Calculated properties

| Crystal | Space group | Case | Method | Typical nearest-neighbour Ni–Ni separation [angstrom] | Typical interatomic distance from nickel to the closest aluminum atom [angstrom] | Typical nearest-neighbour Al–Al separation [angstrom] |
|---|---|---|---|---|---|---|
| Al₃Ni₂ | P-3m1 | Ni lattice sites left vacant at random, c = 12.0/100 per lattice site, or 30% relative to Ni sites only | DFT-PBEsol | 2.67 | 2.39 | 2.70 |